rubidium rhodium oxide (Rb4RhO4) (space group I4/m) by HSE => calculated least direct gap 2.55 eV
Ba3O2Br2 (space group C2/m) by r²SCAN+rVV10 => calculated least direct gap 3.14 eV
Mg2SiO4 (space group P-3m1) by GW (G₀W₀@r²SCAN) => calculated least direct gap 8.35 eV, quasiparticle weight at valence top 0.81, quasiparticle weight at conduction bottom 0.87; vs expt.: Mg2SiO4 (forsterite, Pnma): band gap 8.7 eV (300 K, normal-incidence specular reflectance)
Rb2TiIBr5 (space group I4mm) by HSE => calculated least direct gap 2.16 eV, calculated band gap with spin-orbit coupling 1.90 eV, calculated least direct gap with spin-orbit coupling 1.92 eV
K6OSe2 (space group P-3m1) by HSE => calculated least direct gap 2.82 eV, calculated band gap with spin-orbit coupling 2.79 eV
CeMo2SbO9 (space group C2/c) by HSE => calculated least direct gap 2.75 eV
TbBrCl2 (space group C2/m) by HSE (remark: 4f levels left out) => calculated least direct gap 5.54 eV
CCl4 (space group P21/c) by r²SCAN+rVV10 => calculated least direct gap 4.67 eV
SrP6N12H4 (space group Fmm2) by HSE => calculated least direct gap 6.23 eV, calculated band gap with spin-orbit coupling 6.02 eV
C32H30Fe2N4O2 (space group P-1) by HSE => calculated least direct gap 4.00 eV, calculated band gap with spin-orbit coupling 3.96 eV
lanthanum cobalt scandium oxide (La3Co2ScO9) (space group P-3m1) by r²SCAN+U => calculated least direct gap 2.58 eV
Yb(SeO3)Cl (space group Pnma) by HSE => calculated least direct gap 4.10 eV